Computed values

Calculations on a surface Hf atom (bonded to 6 O, and to Cl of the adsorbate; 1.1 Å below the adsorbate-free surface's top heavy atom) beside the adsorbed product of the step O-H* + HfCl4 → O-HfCl3* + HCl on hydroxylated monoclinic HfO2(001), with 7.6 bridging OH per nm² (coverage 0.95 per nm²) with r2SCAN on r2SCAN+rVV10 geometries (remark: the product may have lower forms) yield a Hf Bader charge (ground state) of 2.62 e and a net Bader charge of the core-ionized hafnium atom, core-hole charge included of 2.76 e.